With G0W0@ωB97X-D3(BJ)//ωB97X-D3(BJ), we obtain for gaseous ZnMe(NCO) (name: (isocyanato)(methyl)zinc) (remark: not checked against measurements) an E_B of occupied level 2 (numbered from the HOMO, degenerate levels grouped) of 11.4 eV, an E_B of occupied level 3 (numbered from the HOMO, degenerate levels grouped) of 14.3 eV, an E_B of occupied level 4 (numbered from the HOMO, degenerate levels grouped) of 15.2 eV, an E_B of occupied level 5 (numbered from the HOMO, degenerate levels grouped) of 15.2 eV, an E_B of occupied level 6 (numbered from the HOMO, degenerate levels grouped) of 15.2 eV and an E_B of occupied level 7 (numbered from the HOMO, degenerate levels grouped) of 16.7 eV.
With G0W0@ωB97X-D3(BJ)//ωB97X-D3(BJ), we obtain for gaseous ZnMe2(py) (name: dimethyl(pyridine)zinc) (remark: not checked against measurements) an E_B of occupied level 2 (numbered from the HOMO, degenerate levels grouped) of 9.4 eV, an E_B of occupied level 3 (numbered from the HOMO, degenerate levels grouped) of 10.2 eV, an E_B of occupied level 4 (numbered from the HOMO, degenerate levels grouped) of 11.1 eV, an E_B of occupied level 5 (numbered from the HOMO, degenerate levels grouped) of 11.8 eV, an E_B of occupied level 6 (numbered from the HOMO, degenerate levels grouped) of 12.5 eV and an E_B of occupied level 7 (numbered from the HOMO, degenerate levels grouped) of 12.5 eV.
Calculations on gaseous GaH3 (name: gallium trihydride) with G0W0@ωB97X-D3(BJ)//ωB97X-D3(BJ) (remark: not checked against measurements) yield an E_B of occupied level 2 (numbered from the HOMO, degenerate levels grouped) of 15.8 eV and an E_B of occupied level 3 (numbered from the HOMO, degenerate levels grouped) of 26.6 eV.
Calculations on gaseous GaCl2(OH) (name: dichloro(hydroxo)gallium) with G0W0@ωB97X-D3(BJ)//ωB97X-D3(BJ) (remark: not checked against measurements) yield an E_B of occupied level 2 (numbered from the HOMO, degenerate levels grouped) of 12.3 eV, an E_B of occupied level 3 (numbered from the HOMO, degenerate levels grouped) of 12.3 eV, an E_B of occupied level 4 (numbered from the HOMO, degenerate levels grouped) of 13.1 eV, an E_B of occupied level 5 (numbered from the HOMO, degenerate levels grouped) of 13.1 eV, an E_B of occupied level 6 (numbered from the HOMO, degenerate levels grouped) of 13.8 eV and an E_B of occupied level 7 (numbered from the HOMO, degenerate levels grouped) of 15.5 eV.
Calculations on gaseous ZnEt(OtBu) (name: (tert-butoxo)(ethyl)zinc) with G0W0@ωB97X-D3(BJ)//ωB97X-D3(BJ) (remark: not checked against measurements) yield an E_B of occupied level 2 (numbered from the HOMO, degenerate levels grouped) of 9.5 eV, an E_B of occupied level 3 (numbered from the HOMO, degenerate levels grouped) of 10.4 eV, an E_B of occupied level 4 (numbered from the HOMO, degenerate levels grouped) of 12.2 eV, an E_B of occupied level 5 (numbered from the HOMO, degenerate levels grouped) of 12.5 eV, an E_B of occupied level 6 (numbered from the HOMO, degenerate levels grouped) of 12.7 eV and an E_B of occupied level 7 (numbered from the HOMO, degenerate levels grouped) of 13.0 eV.
Calculations on gaseous AlH3(OMe2) (name: (dimethyl ether)trihydridoaluminium) with G0W0@ωB97X-D3(BJ)//ωB97X-D3(BJ) (remark: not checked against measurements) yield an E_B of occupied level 2 (numbered from the HOMO, degenerate levels grouped) of 12.3 eV, an E_B of occupied level 3 (numbered from the HOMO, degenerate levels grouped) of 13.1 eV, an E_B of occupied level 4 (numbered from the HOMO, degenerate levels grouped) of 14.7 eV, an E_B of occupied level 5 (numbered from the HOMO, degenerate levels grouped) of 15.0 eV, an E_B of occupied level 6 (numbered from the HOMO, degenerate levels grouped) of 15.6 eV and an E_B of occupied level 7 (numbered from the HOMO, degenerate levels grouped) of 17.8 eV.
With G0W0@ωB97X-D3(BJ)//ωB97X-D3(BJ), we obtain for gaseous InF (name: indium monofluoride) (remark: not checked against measurements) an E_B of occupied level 2 (numbered from the HOMO, degenerate levels grouped) of 12.5 eV, an E_B of occupied level 3 (numbered from the HOMO, degenerate levels grouped) of 14.0 eV, an E_B of occupied level 4 (numbered from the HOMO, degenerate levels grouped) of 24.9 eV and an E_B of occupied level 5 (numbered from the HOMO, degenerate levels grouped) of 33.6 eV.
Calculations on gaseous MgEt2 (name: diethylmagnesium) with G0W0@ωB97X-D3(BJ)//ωB97X-D3(BJ) (remark: not checked against measurements) yield an E_B of occupied level 2 (numbered from the HOMO, degenerate levels grouped) of 9.6 eV, an E_B of occupied level 3 (numbered from the HOMO, degenerate levels grouped) of 12.0 eV, an E_B of occupied level 4 (numbered from the HOMO, degenerate levels grouped) of 12.3 eV, an E_B of occupied level 5 (numbered from the HOMO, degenerate levels grouped) of 14.1 eV, an E_B of occupied level 6 (numbered from the HOMO, degenerate levels grouped) of 14.6 eV and an E_B of occupied level 7 (numbered from the HOMO, degenerate levels grouped) of 19.4 eV.
With G0W0@ωB97X-D3(BJ)//ωB97X-D3(BJ), we obtain for gaseous TeCl(OSiMe3) (name: chloro(trimethylsiloxo)tellurium) (remark: not checked against measurements) an E_B of occupied level 2 (numbered from the HOMO, degenerate levels grouped) of 10.7 eV, an E_B of occupied level 3 (numbered from the HOMO, degenerate levels grouped) of 10.9 eV, an E_B of occupied level 4 (numbered from the HOMO, degenerate levels grouped) of 11.7 eV, an E_B of occupied level 5 (numbered from the HOMO, degenerate levels grouped) of 12.0 eV, an E_B of occupied level 6 (numbered from the HOMO, degenerate levels grouped) of 12.1 eV and an E_B of occupied level 7 (numbered from the HOMO, degenerate levels grouped) of 13.0 eV.
With G0W0@ωB97X-D3(BJ)//ωB97X-D3(BJ), we obtain for gaseous Sb(NCO)3 (name: tris(isocyanato)antimony) (remark: not checked against measurements) an E_B of occupied level 2 (numbered from the HOMO, degenerate levels grouped) of 11.4 eV, an E_B of occupied level 3 (numbered from the HOMO, degenerate levels grouped) of 11.8 eV, an E_B of occupied level 4 (numbered from the HOMO, degenerate levels grouped) of 12.3 eV, an E_B of occupied level 5 (numbered from the HOMO, degenerate levels grouped) of 13.2 eV, an E_B of occupied level 6 (numbered from the HOMO, degenerate levels grouped) of 16.1 eV and an E_B of occupied level 7 (numbered from the HOMO, degenerate levels grouped) of 16.4 eV.
With G0W0@ωB97X-D3(BJ)//ωB97X-D3(BJ), we obtain for gaseous Mg(OH)(acac) (name: (acetylacetonato)(hydroxo)magnesium) (remark: not checked against measurements) an E_B of occupied level 2 (numbered from the HOMO, degenerate levels grouped) of 10.2 eV, an E_B of occupied level 3 (numbered from the HOMO, degenerate levels grouped) of 10.3 eV, an E_B of occupied level 4 (numbered from the HOMO, degenerate levels grouped) of 11.6 eV, an E_B of occupied level 5 (numbered from the HOMO, degenerate levels grouped) of 12.8 eV, an E_B of occupied level 6 (numbered from the HOMO, degenerate levels grouped) of 13.4 eV and an E_B of occupied level 7 (numbered from the HOMO, degenerate levels grouped) of 14.0 eV.
With G0W0@ωB97X-D3(BJ)//ωB97X-D3(BJ), we obtain for gaseous Zn(NEt2)2 (name: bis(diethylamido)zinc) (remark: not checked against measurements) an E_B of occupied level 2 (numbered from the HOMO, degenerate levels grouped) of 10.7 eV, an E_B of occupied level 3 (numbered from the HOMO, degenerate levels grouped) of 11.4 eV, an E_B of occupied level 4 (numbered from the HOMO, degenerate levels grouped) of 12.0 eV, an E_B of occupied level 5 (numbered from the HOMO, degenerate levels grouped) of 12.2 eV, an E_B of occupied level 6 (numbered from the HOMO, degenerate levels grouped) of 12.9 eV and an E_B of occupied level 7 (numbered from the HOMO, degenerate levels grouped) of 13.1 eV.
Calculations on gaseous Al(NH2) (name: amidoaluminium) with G0W0@ωB97X-D3(BJ)//ωB97X-D3(BJ) (remark: not checked against measurements) yield an E_B of occupied level 2 (numbered from the HOMO, degenerate levels grouped) of 9.9 eV, an E_B of occupied level 3 (numbered from the HOMO, degenerate levels grouped) of 14.7 eV, an E_B of occupied level 4 (numbered from the HOMO, degenerate levels grouped) of 16.2 eV and an E_B of occupied level 5 (numbered from the HOMO, degenerate levels grouped) of 26.0 eV.
With G0W0@ωB97X-D3(BJ)//ωB97X-D3(BJ), we obtain for gaseous Mg(SiMe3)2 (name: bis(trimethylsilyl)magnesium) (remark: not checked against measurements) an E_B of occupied level 2 (numbered from the HOMO, degenerate levels grouped) of 9.1 eV, an E_B of occupied level 3 (numbered from the HOMO, degenerate levels grouped) of 10.5 eV, an E_B of occupied level 4 (numbered from the HOMO, degenerate levels grouped) of 13.4 eV, an E_B of occupied level 5 (numbered from the HOMO, degenerate levels grouped) of 14.1 eV, an E_B of occupied level 6 (numbered from the HOMO, degenerate levels grouped) of 15.1 eV and an E_B of occupied level 7 (numbered from the HOMO, degenerate levels grouped) of 21.7 eV.
Calculations on gaseous TeH(NHtBu) (name: (tert-butylamido)hydridotellurium) with G0W0@ωB97X-D3(BJ)//ωB97X-D3(BJ) (remark: not checked against measurements) yield an E_B of occupied level 2 (numbered from the HOMO, degenerate levels grouped) of 9.2 eV, an E_B of occupied level 3 (numbered from the HOMO, degenerate levels grouped) of 11.0 eV, an E_B of occupied level 4 (numbered from the HOMO, degenerate levels grouped) of 11.9 eV, an E_B of occupied level 5 (numbered from the HOMO, degenerate levels grouped) of 12.3 eV, an E_B of occupied level 6 (numbered from the HOMO, degenerate levels grouped) of 12.9 eV and an E_B of occupied level 7 (numbered from the HOMO, degenerate levels grouped) of 13.3 eV.
Calculations on gaseous Sn(allyl)Me3 (name: (allyl)trimethyltin) with G0W0@ωB97X-D3(BJ)//ωB97X-D3(BJ) (remark: not checked against measurements) yield an E_B of occupied level 2 (numbered from the HOMO, degenerate levels grouped) of 10.1 eV, an E_B of occupied level 3 (numbered from the HOMO, degenerate levels grouped) of 11.1 eV, an E_B of occupied level 4 (numbered from the HOMO, degenerate levels grouped) of 12.4 eV, an E_B of occupied level 5 (numbered from the HOMO, degenerate levels grouped) of 13.2 eV, an E_B of occupied level 6 (numbered from the HOMO, degenerate levels grouped) of 13.8 eV and an E_B of occupied level 7 (numbered from the HOMO, degenerate levels grouped) of 14.1 eV.
With G0W0@ωB97X-D3(BJ)//ωB97X-D3(BJ), we obtain for gaseous InMe2(NiPr2) (name: (diisopropylamido)dimethylindium) (remark: not checked against measurements) an E_B of occupied level 2 (numbered from the HOMO, degenerate levels grouped) of 9.4 eV, an E_B of occupied level 3 (numbered from the HOMO, degenerate levels grouped) of 9.7 eV, an E_B of occupied level 4 (numbered from the HOMO, degenerate levels grouped) of 11.5 eV, an E_B of occupied level 5 (numbered from the HOMO, degenerate levels grouped) of 11.9 eV, an E_B of occupied level 6 (numbered from the HOMO, degenerate levels grouped) of 12.4 eV and an E_B of occupied level 7 (numbered from the HOMO, degenerate levels grouped) of 13.3 eV.
Calculations on gaseous InMe(NMe3) (name: methyl(trimethylamine)indium) with G0W0@ωB97X-D3(BJ)//ωB97X-D3(BJ) (remark: not checked against measurements) yield an E_B of occupied level 2 (numbered from the HOMO, degenerate levels grouped) of 9.3 eV, an E_B of occupied level 3 (numbered from the HOMO, degenerate levels grouped) of 11.4 eV, an E_B of occupied level 4 (numbered from the HOMO, degenerate levels grouped) of 12.7 eV, an E_B of occupied level 5 (numbered from the HOMO, degenerate levels grouped) of 13.5 eV, an E_B of occupied level 6 (numbered from the HOMO, degenerate levels grouped) of 13.8 eV and an E_B of occupied level 7 (numbered from the HOMO, degenerate levels grouped) of 14.6 eV.
With G0W0@ωB97X-D3(BJ)//ωB97X-D3(BJ), we obtain for gaseous Al(SiCl3)Cl2 (name: dichloro(trichlorosilyl)aluminium) (remark: not checked against measurements) an E_B of occupied level 2 (numbered from the HOMO, degenerate levels grouped) of 12.1 eV, an E_B of occupied level 3 (numbered from the HOMO, degenerate levels grouped) of 12.5 eV, an E_B of occupied level 4 (numbered from the HOMO, degenerate levels grouped) of 13.0 eV, an E_B of occupied level 5 (numbered from the HOMO, degenerate levels grouped) of 13.9 eV, an E_B of occupied level 6 (numbered from the HOMO, degenerate levels grouped) of 14.2 eV and an E_B of occupied level 7 (numbered from the HOMO, degenerate levels grouped) of 14.9 eV.
Calculations on gaseous SnH2Et2 (name: diethyldihydridotin) with G0W0@ωB97X-D3(BJ)//ωB97X-D3(BJ) (remark: not checked against measurements) yield an E_B of occupied level 2 (numbered from the HOMO, degenerate levels grouped) of 10.3 eV, an E_B of occupied level 3 (numbered from the HOMO, degenerate levels grouped) of 11.2 eV, an E_B of occupied level 4 (numbered from the HOMO, degenerate levels grouped) of 12.7 eV, an E_B of occupied level 5 (numbered from the HOMO, degenerate levels grouped) of 13.1 eV, an E_B of occupied level 6 (numbered from the HOMO, degenerate levels grouped) of 14.4 eV and an E_B of occupied level 7 (numbered from the HOMO, degenerate levels grouped) of 15.4 eV.
Calculations on gaseous GaCl3(thf) (name: trichloro(tetrahydrofuran)gallium) with G0W0@ωB97X-D3(BJ)//ωB97X-D3(BJ) (remark: not checked against measurements) yield an E_B of occupied level 2 (numbered from the HOMO, degenerate levels grouped) of 11.4 eV, an E_B of occupied level 3 (numbered from the HOMO, degenerate levels grouped) of 11.7 eV, an E_B of occupied level 4 (numbered from the HOMO, degenerate levels grouped) of 12.0 eV, an E_B of occupied level 5 (numbered from the HOMO, degenerate levels grouped) of 12.8 eV, an E_B of occupied level 6 (numbered from the HOMO, degenerate levels grouped) of 13.4 eV and an E_B of occupied level 7 (numbered from the HOMO, degenerate levels grouped) of 13.5 eV.
Calculations on gaseous Mg(SiH3)Cl (name: chloro(silyl)magnesium) with G0W0@ωB97X-D3(BJ)//ωB97X-D3(BJ) (remark: not checked against measurements) yield an E_B of occupied level 2 (numbered from the HOMO, degenerate levels grouped) of 11.4 eV, an E_B of occupied level 3 (numbered from the HOMO, degenerate levels grouped) of 12.5 eV, an E_B of occupied level 4 (numbered from the HOMO, degenerate levels grouped) of 12.6 eV, an E_B of occupied level 5 (numbered from the HOMO, degenerate levels grouped) of 17.6 eV and an E_B of occupied level 6 (numbered from the HOMO, degenerate levels grouped) of 23.9 eV.
With G0W0@ωB97X-D3(BJ)//ωB97X-D3(BJ), we obtain for gaseous GaH (name: gallium monohydride) (remark: not checked against measurements) an E_B of occupied level 2 (numbered from the HOMO, degenerate levels grouped) of 13.7 eV and an E_B of occupied level 3 (numbered from the HOMO, degenerate levels grouped) of 26.5 eV.
With G0W0@ωB97X-D3(BJ)//ωB97X-D3(BJ), we obtain for gaseous GaCl2(OSiMe3) (name: dichloro(trimethylsiloxo)gallium) (remark: not checked against measurements) an E_B of occupied level 2 (numbered from the HOMO, degenerate levels grouped) of 12.1 eV, an E_B of occupied level 3 (numbered from the HOMO, degenerate levels grouped) of 12.3 eV, an E_B of occupied level 4 (numbered from the HOMO, degenerate levels grouped) of 12.4 eV, an E_B of occupied level 5 (numbered from the HOMO, degenerate levels grouped) of 12.9 eV, an E_B of occupied level 6 (numbered from the HOMO, degenerate levels grouped) of 13.5 eV and an E_B of occupied level 7 (numbered from the HOMO, degenerate levels grouped) of 13.6 eV.